trigonal AlGaNAs (P3m1, no. 156), +4.5% shear strain between [0001] and [1-100]
functional: r²SCAN+D4
density of states within about 0.2 eV of the Fermi level: 0.122 states/eV per atom